Simulation summary

formula, space group, system, theory, remark, result
ScI3 on Al/Sc-terminated Al3Sc(111) with 10.3 preadsorbed H atoms/nm², -, 1.16 nm² cell, rev-vdW-DF2, this method missed its lab check on clean surfaces, adsorption energy (negative if bound) -2.80 eV; change in adsorption energy from the clean surface (positive if weaker) 0.80 eV
"(-111) surface of monoclinic HfO2, hydroxylated with 2.3 terminal and 2.3 bridging OH groups per nm², after exchange of OH for Br at 3.1 per nm²", -, "recoil ejection of HfBr from the surface, kick along the outward normal to the group HfBr as a whole with ligands that it shared with its neighbours, which has 5 Hf-O, 1 Hf-Br and 1 Br-Hf bonds to the surface and whose Hf lies 2.05 Å below the highest atom, 1.31 nm² cell at 0 K, one trajectory after a recoil of 23.82 eV", r²SCAN molecular dynamics, -, gain in potential energy (at 127.3 fs) 14.73 eV; gain in potential energy (at 182.8 fs) 14.48 eV; gain in potential energy (at 238.3 fs) 15.39 eV; gain in potential energy (at 284.8 fs) 14.90 eV
"niobium cluster containing 6 atoms, supported on rhodium(111)", -, lowest heaped or upright form, DFT-PBEsol, -, shortest Nb-Nb distance within the cluster 2.57 Å; shortest distance to a surface Rh atom 2.32 Å; net Bader charge on the cluster 3.19 e; net Hirshfeld spin moment on the cluster 0.0 μB; adhesion energy against the free cluster frozen in this shape (positive if bound) 22.64 eV
gas-phase ion-pair formation e⁻ + AsH(NEt2)2 → As(NEt2)2⁺ + H⁻ + e⁻, -, -, ωB97M-V//ωB97X-D3(BJ), not checked against measurements, thermochemical threshold energy at 0 K 7.73 eV
Ta2N, P-31m, "point defect Sb(N), the lowest of the inequivalent sites, rich limits set by the pure elements or spontaneous vacancies, ignoring other compounds", RPBE on r²SCAN geometries, not checked against measurements, "solution energy (Ta-rich, Sb from bulk Sb) 6.85 eV; solution energy (N-rich, Sb from bulk Sb) 9.20 eV"
reaction HCl + GeH(OH)(SiH3)2 → H2O + GeHCl(SiH3)2 in aqueous solution, -, "undissociated molecules at 1 mol/L in pure water, no explicit solvent", LC-ωPBE-D3(BJ)/SMD//B3LYP-D4, checked against only a few measurements, Gibbs energy of reaction at 25 °C -56.6 kJ/mol
bare Au(111) substrate, -, "ordered monolayer of the alkyne C14H26 (R-C≡CH → RCC* + ½ H2, R = dodecyl), 4.58 molecules per nm², 1 per cell", rev-vdW-DF2, not checked against measurements; without the herringbone reconstruction, "reaction energy per molecule (from the uncoated surface and the gas, negative if favourable) -0.74 eV; reaction energy per area (from the uncoated surface and the gas, negative if favourable) -3.4 eV/nm²; work function of the uncoated surface 5.44 eV"
"Mo(110) with O occupying threefold hollows at half-monolayer coverage, (2×1)", -, "band of the symmetric N-C stretch of CH3 bonded to N (one mode per cell) at the reacting site after the step SiMe3(NMe2) → SiMe3* + NMe2*, 1.1 nm² cell", rev-vdW-DF2, such values missed their lab check in r2SCAN+rVV10; the product may have lower forms, harmonic wavenumber 899 cm-1
borosilicate glass with four B to 15 Si (modelled as Si30B8O72), -, "reaction Si-O + NH3 → Si-NH2 + H-O of one molecule with one Si-O bond, at one 1.63 Å bond picked for a low transition state and for a low product, with the attacked Si bonded to 4 O, and the leaving O to 1 B and 1 Si at an angle of 137° to the bond", rev-vdW-DF2 on r²SCAN+rVV10 geometries, not checked against measurements; the glass is a bond-switching model, energy of the molecule beside the bond before it reacts (relative to the free gas and the empty glass) -0.20 eV
layered hexagonal (held flat) Zn0.67Mg0.33O with In on 8.33% of the cation sites and compensating vacancies on 4.17% of the cation sites, -, "stress-free, one quasi-random Zn26Mg16In4O48 cell", r²SCAN+rVV10, not checked against measurements, energy relative to the wurtzite phase -9.0 meV per formula unit
MgZn3Se4, P-43m, "point defect As(Se), an ordered alloy", DFT-HSE06, -, "distance from the As atom to its nearest neighbour, Se (charge +2) 2.41 Å; displacement of the As atom from the lattice site (charge +2) 1.04 Å; distance from the As atom to its nearest neighbour, Zn (charge +1) 2.42 Å; displacement of the As atom from the lattice site (charge +1) 0.77 Å; distance from the As atom to its nearest neighbour, Zn (charge 0) 2.43 Å; displacement of the As atom from the lattice site (charge 0) 0.17 Å"
"aqueous conversion of [Ge(C2H5NO2)(OH)(H2O)]⁺ (trigonal pyramidal, singlet, ligand bound by 1 carboxyl O, protonated at amine N) to [Ge(C2H4NO2)(H2O)]⁺ (trigonal pyramidal, singlet, ligand bound by 1 amine N and 1 carboxyl O)", -, "balanced by liquid water; ligand, in any protonation state: glycinate", LC-ωPBE-D3(BJ)/SMD//B3LYP-D4 with no outer waters, not checked against measurements, standard Gibbs energy change at 25 °C 1.2 kJ/mol
rutile TiO2 with 2 Y for Ti and 1 O vacancy in 8 formula units, -, "lowest arrangement found, (101) film clamped to the lattice of SnO2, space group P1", r²SCAN+rVV10, not checked against measurements; the film keeps a shear from its dopants' order, strain imposed on the film's plane through the basal lattice constant (positive if tensile) 0.20 %; strain imposed on the film's plane through lattice constant c (positive if tensile) 2.05 %
non-crystalline In–Ga–Zn oxide with [In]:[Ga]:[Zn] = 1:1:2, -, "O atom (bonded to 1 In, 1 Ga and 1 Zn; to 2 In, 1 Ga and 1 Zn without the defect; 2.63 Å from the defect) at an O vacancy with one H 3.1 Å away (charge -1; as H on metal; the missing O was bonded to 1 In, 1 Ga and 2 Zn; the metals nearest to the vacant site are In at 1.7 Å, In at 2.1 Å, Zn at 2.2 Å, Ga at 2.7 Å and Zn at 3.2 Å)", LAK on r²SCAN geometries, "such values missed their lab check; a learned potential made the glass; metals trap two of the electrons, and in HSE06 such forms are almost never as stable as charge +1; includes a lasting rearrangement of the glass; the sign means little, as η is near 1", quadrupole coupling C_Q of ¹⁷O 3.08 MHz
wurtzite GaN, P63mc, "interstitial Ir, charge +2, spin 1/2, about Cs symmetry, nucleus: Ga with 4 N at 1.95 to 1.97 Å, 3.64 Å from the atom with the most spin", DD-PBE0 on HSE06 geometries, this charge is never the stable one; the isotropic part lacks core polarization, isotropic ⁶⁹Ga hyperfine coupling a 8.00 MHz; axial ⁶⁹Ga hyperfine coupling b (A∥ = a + 2b) 0.45 MHz
InP (F-43m) with Sn on 6.25% of the P sites (1.2×10²¹ cm⁻³), -, "periodic array of neutral dopants, at the undoped r2SCAN+rVV10 lattice, no spin-orbit coupling", TASK on r²SCAN geometries, not checked against measurements; its carriers are neither clearly free nor bound; the valence band edge is ill-defined, theoretical mean energy of the impurity band in the gap (above the valence band edge) 0.13 eV; theoretical bottom of the impurity band in the gap (above the valence band edge) -0.18 eV; theoretical top of the impurity band in the gap (above the valence band edge) 0.48 eV; filling of the impurity band in the gap 76 %; share on Sn of the impurity band in the gap 26 %; share on Sn's neighbors of the impurity band in the gap 21 %